Calculated properties

Calculations on K2Mn2Nb4O13 (space group C2/m) with PBE+U yield a magnetic moment per atom of 0.00 Bohr magnetons per atom.
With GGA-PBE, we obtain for lead tin titanium oxide (Pb<sub>2</sub>SnTiO<sub>6</sub>) (space group #99) a formation energy from the elements of -1.83 eV atom⁻¹.
Calculations on CoNi4Si10 (space group I4/m) (at 5 GPa) with r²SCAN yield a calculated bandgap of 0.00 eV.
With GGA-PBEsol, we obtain for anti-Ruddlesden-Popper Sr4Sb2O (space group I4/mmm) (+2.25% shear strain between [100] and [001]) an average distance from each atom to its closest neighbor of 2.829 Å, a shortest O–neighbor distance in the first coordination shell of 2.469 Å and a longest O–neighbour distance in the first coordination sphere of 2.469 Å.
Calculations on Ca2SbTaO6 (space group I4/m) (at 6 GPa) with HSE03 yield a calculated minimum direct band gap of 2.240 eV.
With PET-OMAD-S (machine-learned potential), we obtain for GeSb<sub>2</sub>Te<sub>4</sub> (GST-124) (space group #166) (+1.5% (10-10) biaxial strain, out-of-plane dimension fixed) a total energy per atom referenced to zero strain of 4.356 meV per atom and a half-trace of the in-plane stress tensor (compression negative) of 1.569 GPa.
With HSE06@PBE, we obtain for a freestanding sheet of ZrHfN<sub>2</sub>Cl<sub>2</sub> an ionisation energy of 7.25 eV.
With LDA, we obtain for intermetallic SrBi<sub>3</sub> (space group #221) a formation energy from the elements of -0.51 eV atom⁻¹.
With GGA-PBEsol, we obtain for a freestanding sheet of ordered In<sub>0.75</sub>Ga<sub>0.25</sub>Se (biaxial in-plane strain ε = +1%) a calculated minimum direct band gap of 1.583 eV.
With PET-OMat-S (machine-learned potential), we obtain for chromium molybdenum boride (CrMoB<sub>8</sub>) (space group #12) a formation energy from the elements of -0.18 eV atom⁻¹.
With GGA-PBE, we obtain for intermetallic Ir<sub>11</sub>Ni (space group #187) (at a pressure of 2 GPa) a lowest zone-centre optic mode frequency (negative when imaginary) of 24.71 cm-1.
Calculations on intermetallic Ca<sub>2</sub>ZnBi<sub>2</sub> (space group #72) with PET-MAD-S 1.6 (machine-learned potential) (remark: without LO-TO splitting) yield a top zone-centre optical mode of 194 cm-1.
With GGA-PBE, we obtain for vanadium niobium carbide (VNbC<sub>2</sub>) (space group #123) an elastic Debye temperature θ<sub>D</sub> of 831.5 K.
In the lab, Ta (Im-3m) shows a density of 16600 kg/m³ (at STP) and a = 3.303 Å (293 K, X-ray diffraction). Calculations on Ta (elemental tantalum) (space group #229) with GGA-PBE yield a density of 16.43 g/cc, an average distance from each atom to its closest neighbor of 2.875 Å, a length of lattice vector a of 3.320 Å and a mean bond length between the Ta site and its 8 nearest neighbours of 2.875 Å.
Calculations on indium aluminum gallium oxide (In<sub>2</sub>AlGaO<sub>6</sub>) (space group #146) (-3% equibiaxial strain in (0001)) with PBE+D3 yield an electron effective mass m* of 0.23 mₑ.
With PBE+U, we obtain for lithium titanium chromium fluoride (Li<sub>6</sub>TiCr<sub>2</sub>F<sub>18</sub>) (space group #164) a length of lattice vector a of 8.711 Å and a c-axis lattice parameter of 4.492 Å.